We ran r2SCAN meta-GGA on an In atom (neighbours O at 2.05, 2.22, 2.29, 2.36, 2.42 and 2.51 Å; nearest metal Zn at 3.04 Å; 2.57 Å from the defect) with the most spin in its sphere at an O vacancy holding one H (charge 0; as H on metal; the missing O was bonded to 4 In; nearest metals In at 2.1 Å, In at 2.1 Å, In at 2.1 Å, In at 2.6 Å and In at 2.9 Å) in a-InGaZnO (In:Ga:Zn = 3:2:1) (remark: not checked against measurements; a learned potential made the glass; it may ionize in a larger cell; this method's Ga and In couplings were 30 to 70% too small in two measured radicals; the isotropic part lacks core polarization; this form is never the stable one in HSE06) and found that its ¹¹⁵In Fermi contact hyperfine coupling is 2755 MHz, its ¹¹⁵In hyperfine coupling tensor principal component (smallest in magnitude) is 2697 MHz, its ¹¹⁵In A-tensor principal value (middle by absolute value) is 2697 MHz and its principal ¹¹⁵In hyperfine coupling constant of greatest magnitude is 2872 MHz.
We ran LAK on r²SCAN geometries on an In atom (neighbours O at 2.04, 2.13, 2.13, 2.16, 2.28 and 2.65 Å; nearest metal Ga at 2.93 Å; 6.49 Å from the defect) at an O vacancy holding one H (charge 0; as H on metal; the missing O was bonded to 3 In and 1 Zn; nearest metals Zn at 1.8 Å, In at 2.2 Å, In at 2.4 Å, In at 2.6 Å and Zn at 3.0 Å) in amorphous InGaZnO4 (remark: not checked against measurements; a learned potential made the glass; it may ionize in a larger cell; the isotropic part lacks core polarization; this form is never the stable one in HSE06) and found that its ¹¹⁵In Fermi contact hyperfine coupling is 59.8 MHz, its ¹¹⁵In hyperfine coupling tensor principal component (smallest in magnitude) is 58.4 MHz, its ¹¹⁵In A-tensor principal value (middle by absolute value) is 58.7 MHz and its principal ¹¹⁵In hyperfine coupling constant of greatest magnitude is 62.5 MHz.